Computed values

The (1 3 0) facet of KVO3 (potassium metavanadate) (space group Pbcm, orthorhombic) was studied in r2SCAN+U, where its surface energy per unit area equals 0.3 J/m².

Within r2SCAN meta-GGA, the (1 0 0) facet of Hf3CN (space group Fddd, orthorhombic) is found to have a surface energy per unit area of 1.9 J/m².

Within HSE06 hybrid DFT, Cu4Al4Si7P12Se4 (space group P-4) is found to have a computed Eg (direct) of 1.79 eV, a computed band gap with SOC of 1.76 eV, a ρ of 3.44 g cm⁻³ and an energy relative to the most stable decomposition products of 17 meV atom⁻¹.

the lanthanum bismuth aluminum oxide La5Bi3Al8O24 (space group R3, rhombohedral) was studied in r2SCAN meta-GGA, where its net magnetization equals 0.0 μB per atom.

The (1 1 -2) facet of SrLa4Pb2GeBi (space group C2/m, monoclinic) was studied in r2SCAN meta-GGA, where its surface energy per unit area equals 0.8 J/m².

the aluminum chromium zirconium nitride AlCrZr12N16 (space group P4/mmm, tetragonal) (wavelength: 555, thickness: 200) was studied in GGA-PBEsol, where its smallest principal value of ħω_p equals 3.75 eV, its ratio of the two largest principal plasma energies (smaller/larger) equals 0.83, its spectral width of the transparent region above the lowest plasmon frequency equals 0.00 eV, its reflectance (555 nm) equals 14 %, its plasmonic quality factor −ε1/ε2 at 555 nm equals 0.00 and its CIE L* equals 46.

Within r2SCAN, from the optical spectrum, the calcium lanthanum oxide CaLaO2 (space group R-3m, rhombohedral) is found to have a ħω_p (Drude) of 4.26 eV.

the beryllium sulfide BeS2 (space group P-421m, tetragonal) was studied in HSE06 hybrid DFT, where its computed E_gap equals 3.5 eV.

ordered Mg0.5Cd0.5P2 (space group F222, orthorhombic) was studied in HSE06 hybrid DFT, where its computed E_gap equals 2.0 eV.

Within r2SCAN meta-GGA, Eu2Cu3Ag6In8 intermetallic (space group R-3m, rhombohedral) is found to have a fully quasi-harmonic mean linear thermal expansivity at T = 300 K computed with r2SCAN of 25.4 ppm/°C, a proportion of the positive part of the thermal expansion coefficient α at 300 K cancelled by phonons with Grüneisen parameter γ < 0, from the r2SCAN functional of 0.00 % and an Eα² at 300 K (Young's modulus E, mean linear CTE α from r2SCAN) of 39.3 J/(m³ K²).

the lanthanum scandium oxide La3ScO6 (space group R-3, rhombohedral) was studied in HSE06 hybrid DFT, where its atomic volume equals 16 Å³/atom.

Within r2SCAN meta-GGA, the zirconium niobium nitride ZrNbN (space group P4/nmm, tetragonal) is found to have an E_f of -1.3 eV/atom.

Within r2SCAN meta-GGA, Na4WO5 (space group P-1) is found to have a net magnetization of 0.0 μB per atom.

Within r2SCAN+rVV10, from the Fermi surface, Au2Hg (space group Immm) is found to have an average unscreened plasma frequency of 9.24 eV.

Within r2SCAN+U, the copper protactinium oxide Cu3Pa7O19 (space group P63/m, hexagonal) is found to have a net magnetization of 0.0 μB per atom.

Within HSE06 hybrid DFT, Pb2Ga4SiO10 (space group Fdd2) is found to have a computed E_gap of 5.2 eV.

Within r2SCAN+U, monazite-type cerium orthovanadate is found to have a shear modulus of 43 GPa and a Young's modulus E of 113 GPa.

Within GGA-PBEsol, the (331) surface of ScRu2Sb (space group Fm-3m) is found to have a surface energy per unit area of 2.2 J/m².

Within r2SCAN+rVV10, TlVCl6 (space group C2/c) is found to have a shear modulus of 10 GPa and a Young's modulus E of 26 GPa.

ScTi2B2N2 (space group R-3m) was studied in r2SCAN meta-GGA, where its atomic volume equals 10 Å³/atom.

the magnesium molybdenum oxide Mg3MoO6 (space group R-3, rhombohedral) was studied in r2SCAN meta-GGA, where its computed Eg (direct) equals 2.92 eV.

Within r2SCAN meta-GGA, Cd2Si3Se7S (space group Cm, monoclinic) is found to have an E_f of -0.6 eV/atom.

Within HSE06 with spin-orbit coupling, SiSe (silicon monoselenide) (space group Cmc21, orthorhombic) is found to have a computed E_gap of 0.9 eV.

the tungsten aluminum boride W4Al3B4 (space group Immm, orthorhombic) was studied in r2SCAN+rVV10, where its ρ equals 11.51 g cm⁻³, its energy relative to the most stable decomposition products equals 18 meV atom⁻¹, its E_coh equals 6.68 eV/atom and its density of states at the Fermi energy equals 0.21 per eV per atom.

Within r2SCAN meta-GGA, ScTa3C4 (space group Pm-3m) is found to have an incompressibility of 302 GPa.

the platinum uranium sulfide Pt2US4 (space group I41/a, tetragonal) was studied in r2SCAN meta-GGA, where its highest magnetic moment on any atom equals 2.01 μ_B, its Js equals 0.17 T and its FM stabilisation energy against the most favourable competing order equals 2 meV per magnetic atom.

Within r2SCAN+U, the magnesium rhodium titanium oxide MgRh2TiO6 (space group R3, rhombohedral) is found to have a shear modulus of 87 GPa and a Young's modulus E of 228 GPa.

HgSiO3 (space group R-3, rhombohedral) was studied in r2SCAN0, where its computed Eg (direct) equals 5.95 eV, its ρ equals 5.50 g cm⁻³ and its energy relative to the most stable decomposition products equals 74 meV atom⁻¹.

Within r2SCAN meta-GGA, LaGa2 (space group P6/mmm) is found to have a resistivity ρ at 300 K of 53 μΩ·cm.

Within PBEsol with the coupling to phonons, ScZrTc4 intermetallic (space group P63mc, hexagonal) is found to have a Sommerfeld coefficient of 28.13 mJ/(mol K²).

the ruthenium rhodium hydride Ru3Rh3H4 (space group R-3m, rhombohedral) was studied in r2SCAN meta-GGA (remark: the magnetic order is undecided), where its net magnetization equals 0.0 μB per atom.

Within GGA-PBEsol, the tungsten rhenium nitride WRe2N (space group P-6m2, hexagonal) is found to have an E_f of -0.2 eV/atom.